Computed values

Compound, Symmetry, Case, Theory, Remark, Result
(11-20)-oriented Al2CaPd4Y surface, P-6m2, 10.8 Å film, r²SCAN+D3(BJ), -, work function Φ 3.8 eV
CaCu9Cd2, -, "(100) film, about 8 Å thick", SG4, -, work function Φ 4.3 eV
Ba2ZnO3, C2/c, "Co substituting for Zn, 1 in 4", TM, -, total spin moment per cell 3 Bohr magnetons; largest single-site spin moment (m_max) 2.437 Bohr magnetons
Ge5Si7, P-4m2, "Sn at the Si position (SnSi) (site 1 of 4), 1 in 28", rev-vdW-DF2, doubtful: it includes the strain energy of another functional's geometry, energy of substitution 0.3 eV
(11-20)-oriented Ba4CuPdZn2 surface, P-6m2, 8.9 Å film, PBEsol, -, surface energy γ 0.6 J m-2
HfCoGe, Pnma, "(001) surface, 14.2 Å film", HISS, doubtful: it includes the strain energy of another functional's geometry, surface energy γ 2.9 J m-2
Y4AlSe2, Cmcm, -, r²SCAN+SOC, doubtful: it includes the strain energy of another functional's geometry, ΔHf -1.3 eV atom⁻¹
(100)-oriented BaCa3Pd surface, I4mm, 8.6 Å film, HSE06, -, work function Φ 2.6 eV
(001)-oriented Nb2O6Ta surface, P42/mnm, 13.1 Å film, r²SCAN+D3(BJ), -, surface energy γ 1.6 J m-2
barium nickelate (BaNiO3), P63mc, "Nb at the Ni position (NbNi), 1 in 6", HSE06, -, calculated energy gap between occupied and unoccupied states 1.510 eV; total spin moment per cell 1 Bohr magnetons; largest single-site spin moment (m_max) 0.885 Bohr magnetons
IrRhTi4, P4/mmm, "neutral Rh-on-Ir antisite defect (RhIr), 24-atom cell, from the pure elements", r²SCAN, -, defect formation energy 0.3 eV
(001)-oriented CoCu5Pt4 surface, P-1, 11.3 Å film, r²SCAN+rVV10, -, electronic DOS in a window of about ±0.2 eV centered on the Fermi energy 0.579 states/eV per atom; spin polarization ratio near the Fermi energy -27.87 %; largest single-site spin moment (m_max) 2.265 Bohr magnetons
(110)-oriented PS4Sr surface, P-1, 10.8 Å film, r²SCAN, -, surface energy γ 0.1 J m-2
(001)-oriented NbNi4P2 surface, P42/mnm, 8.8 Å film, PBEsol, -, electronic DOS in a window of about ±0.2 eV centered on the Fermi energy 0.787 states/eV per atom
Al3NP2, P3m1, "neutral P-on-Al antisite defect (PAl) (site 1 of 6), 48-atom cell", LAK, doubtful, total spin moment per cell 0.125 Bohr magnetons; largest single-site spin moment (m_max) 0.032 Bohr magnetons
Ba2LuO6W, Fm-3m, -, r²SCAN, -, mean atomic volume 14 Å³/atom